Computed values

B1 ZnO, -1.5% uniaxial deformation along [001] | hybrid DFT (HSE06) | density: 6.944 g/cm³ | average nearest-neighbor distance ⟨d$_{NN}$⟩: 2.105 Å | distance from oxygen to the closest atom in its first coordination shell: 2.105 Å | longest center-to-vertex distance in the O coordination polyhedron: 2.150 Å | average lateral strain: 0.595 %; vs experimental value: unstrained ZnO (rock salt, Fm-3m): density 6.91 g/cm³
MgCu2SiS2TeSe in Cc | DFT (r2SCAN) | density: 4.290 g/cm³ | average nearest-neighbor distance ⟨d$_{NN}$⟩: 2.312 Å | cell parameter a: 10.84 Å | unit-cell parameter b: 7.881 Å | unit cell dimension c: 8.159 Å | lattice angle β of the conventional cell: 90.40 deg
HfTa$_3$C$_3$Si in R3m | DFT (r2SCAN) | density: 12.65 g/cm³ | average nearest-neighbor distance ⟨d$_{NN}$⟩: 2.274 Å | cell parameter a: 3.159 Å | unit cell dimension c: 35.79 Å | mean distance d$_{avg}$ of the 6 nearest atoms from the Hf site: 2.293 Å
K$_2$H$_4$CoTe$_2$O$_{10}$ in P$\bar{1}$ | DFT (PBEsol) | density: 3.728 g/cm³ | average nearest-neighbor distance ⟨d$_{NN}$⟩: 1.625 Å
MgRu2CoC in P4/mmm | DFT (r2SCAN) | density: 8.109 g/cm³ | average nearest-neighbor distance ⟨d$_{NN}$⟩: 2.105 Å | cell parameter a: 4.036 Å | unit cell dimension c: 3.739 Å | mean distance d$_{avg}$ of the 2 nearest atoms from the Ru site: 2.018 Å
YGe$_3$ in I4/mmm | DFT (r2SCAN) | density: 6.325 g/cm³ | average nearest-neighbor distance ⟨d$_{NN}$⟩: 2.823 Å | cell parameter a: 7.762 Å | unit cell dimension c: 10.70 Å | mean distance d$_{avg}$ of the 5 nearest atoms from the Ge site: 2.808 Å
Y$_8$S$_3$ in R$\bar{3}$m | DFT (r2SCAN) | density: 4.420 g/cm³ | average nearest-neighbor distance ⟨d$_{NN}$⟩: 3.048 Å | cell parameter a: 3.779 Å | unit cell dimension c: 73.56 Å | mean distance d$_{avg}$ of the 6 nearest atoms from the S site: 2.740 Å
InZnBi in Cm | DFT (PBEsol) | density: 8.696 g/cm³ | average nearest-neighbor distance ⟨d$_{NN}$⟩: 2.736 Å | cell parameter a: 7.827 Å | unit-cell parameter b: 5.677 Å | unit cell dimension c: 6.975 Å | lattice angle β of the conventional cell: 106.4 deg
PdCu$_4$Ga in F$\bar{4}$3m | DFT (r2SCAN) | density: 9.284 g/cm³ | average nearest-neighbor distance ⟨d$_{NN}$⟩: 2.524 Å | cell parameter a: 6.752 Å | mean distance d$_{avg}$ of the 16 nearest atoms from the Ga site: 2.830 Å
Pb$_2$SSe in P4mm | r²SCAN+rVV10 | density: 7.860 g/cm³ | average nearest-neighbor distance ⟨d$_{NN}$⟩: 2.963 Å | cell parameter a: 4.273 Å | unit cell dimension c: 6.079 Å | mean distance d$_{avg}$ of the 3 nearest atoms from the Pb site: 3.003 Å
TiPt$_3$Zn$_2$ in P4/mmm | DFT (PBEsol) | density: 14.76 g/cm³ | average nearest-neighbor distance ⟨d$_{NN}$⟩: 2.673 Å | cell parameter a: 2.828 Å | unit cell dimension c: 10.75 Å | mean distance d$_{avg}$ of the 12 nearest atoms from the Ti site: 2.755 Å
LaNiPtSn$_2$ in P4/nmm | DFT (r2SCAN) | density: 9.793 g/cm³ | average nearest-neighbor distance ⟨d$_{NN}$⟩: 2.732 Å | cell parameter a: 4.560 Å | unit cell dimension c: 10.28 Å | mean distance d$_{avg}$ of the 4 nearest atoms from the Pt site: 2.695 Å
ZnCdS$_4$ in P2$_1$/c | DFT (PBEsol) | density: 4.510 g/cm³ | average nearest-neighbor distance ⟨d$_{NN}$⟩: 2.238 Å | cell parameter a: 6.077 Å | unit-cell parameter b: 6.093 Å | unit cell dimension c: 6.087 Å | lattice angle β of the conventional cell: 90.86 deg
Au7Ag2In2 in C2/m, +1% uniaxial strain along [001] | DFT (r2SCAN) | density: 14.25 g/cm³ | average nearest-neighbor distance ⟨d$_{NN}$⟩: 2.774 Å
Sn2SeTe in Cm | r²SCAN+rVV10 | density: 6.151 g/cm³ | average nearest-neighbor distance ⟨d$_{NN}$⟩: 2.801 Å | cell parameter a: 11.97 Å | unit-cell parameter b: 4.323 Å | unit cell dimension c: 4.635 Å | lattice angle β of the conventional cell: 91.73 deg
AlGaS$_2$Te in Imm2 | hybrid DFT (HSE06) | density: 3.691 g/cm³ | average nearest-neighbor distance ⟨d$_{NN}$⟩: 2.344 Å
VNbS$_2$Se$_2$ in P$\bar{3}$m1 | rev-vdW-DF2 | density: 5.259 g/cm³ | average nearest-neighbor distance ⟨d$_{NN}$⟩: 2.481 Å | cell parameter a: 3.338 Å | unit cell dimension c: 11.97 Å | mean distance d$_{avg}$ of the 6 nearest atoms from the Nb site: 2.478 Å
Co in P4132, -1.5% biaxial strain in the (110) plane | DFT (PBEsol) | density: 9.384 g/cm³ | average nearest-neighbor distance ⟨d$_{NN}$⟩: 2.314 Å | distance from cobalt to the closest atom in its first coordination shell: 2.233 Å | longest center-to-vertex distance in the Co coordination polyhedron: 2.601 Å | out-of-plane strain ε$_⊥$ for the (110) orientation: 1.393 %; vs experimental value: unstrained Co (P63/mmc): density 8860 kg/m³ (at STP)
CsBaTeF in P4/nmm | hybrid DFT (HSE06) | density: 5.010 g/cm³ | average nearest-neighbor distance ⟨d$_{NN}$⟩: 3.170 Å | cell parameter a: 5.036 Å | unit cell dimension c: 10.89 Å | mean distance d$_{avg}$ of the 8 nearest atoms from the Cs site: 3.614 Å
Pb$_2$Cd$_2$SnSe$_5$ in R$\bar{3}$m, ordered R$\bar{3}$m structure with 25% unlike-atom pairs | DFT (r2SCAN) | density: 7.266 g/cm³ | average nearest-neighbor distance ⟨d$_{NN}$⟩: 2.937 Å | cell parameter a: 4.213 Å | unit cell dimension c: 102.9 Å
C$_{10}$H$_{10}$I$_2$CdN$_6$O$_2$ in P$\bar{1}$ | rVV10 | density: 2.630 g/cm³ | average nearest-neighbor distance ⟨d$_{NN}$⟩: 1.301 Å | cell parameter a: 4.133 Å | unit-cell parameter b: 6.791 Å | unit cell dimension c: 14.16 Å | mean distance d$_{avg}$ of the 6 nearest atoms from the I site: 2.972 Å
Ni$_2$AuAgIn$_4$ in P2/m | DFT (r2SCAN) | density: 9.244 g/cm³ | average nearest-neighbor distance ⟨d$_{NN}$⟩: 2.621 Å | cell parameter a: 5.222 Å | unit-cell parameter b: 4.216 Å | unit cell dimension c: 7.192 Å | lattice angle β of the conventional cell: 90.47 deg
SrAl2 in P6/mmm | DFT (PBEsol) | density: 3.052 g/cm³ | average nearest-neighbor distance ⟨d$_{NN}$⟩: 2.911 Å | cell parameter a: 4.632 Å | mean distance d$_{avg}$ of the 3 nearest atoms from the Al site: 2.674 Å; vs experimental value: SrAl2 (orthorhombic, Imma): density 3.12 g/cm³
GaF$_3$ in R$\bar{3}$c | DFT (PBEsol) | density: 4.462 g/cm³ | average nearest-neighbor distance ⟨d$_{NN}$⟩: 1.900 Å | cell parameter a: 4.987 Å | unit cell dimension c: 13.13 Å | mean distance d$_{avg}$ of the 6 nearest atoms from the Ga site: 1.900 Å; vs experimental value: density 4.47 g/cm³ (298 K), a = 5, c = 12.97 Å (VF3 type)